Q: What does PBEsol on HSE06 geometries give for a pair made of a N dopant on an O site and a N dopant on an O site in cubic In2O3 (charge +2, spin 1, about C2 symmetry, nucleus: In with 4 O at 2.10 to 2.14 Å and 2 N at 2.25 Å, 2.25 Å from the atom with the most spin)?
A: The quadrupolar coupling constant C_Q of ¹¹⁵In is 213 MHz and the Voronoi spin population of the atom is 0.028 electrons.

Q: What does r2SCAN+rVV10 give for the reaction O-H* + O-ZnEt* → (O)2Zn* + C2H6 (later ligand exchange; following O-H* + ZnEt2 → O-ZnEt* + C2H6; the grafted Zn is bonded to one O and two OH of the surface) on hydroxylated beta-Ga2O3 (010) surface with 5.8 terminal and 5.8 bridging OH groups per square nanometre (slab model with a 1.37 nm² lateral cell) (remark: not checked against measurements)?
A: The ΔE to the non-interacting products (reaction energy) is -0.04 eV, the ΔE_r to the adsorbed product state, prior to desorption is -0.41 eV and the product desorption energy is 0.37 eV.

Task: estimate the r2SCAN on HSE06 geometries result for a pair made of a Cl dopant on an O site and an Al dopant on a Zr site in monoclinic ZrO2 (charge -1, spin 1/2, on the O site with 3 Zr at a mean 2.09 Å, about C1 symmetry, nucleus: Al with 5 O at 1.82 to 2.03 Å and 1 Cl at 2.33 Å, part of the defect, 4.64 Å from the atom with the most spin) (remark: the sign means little, as η is near 1).
Answer: ²⁷Al C_Q -3.93 MHz

Task: estimate the PBEsol on r2SCAN geometries result for an extra Mg atom in amorphous SnO2 (charge +2, Fermi level at mid-gap, mean over cells' lowest sites) (remark: not checked against measurements; a learned potential made the glass).
Answer: solution energy referenced to bulk Mg -6.30 eV and solution energy referenced to the isolated Mg atom -8.01 eV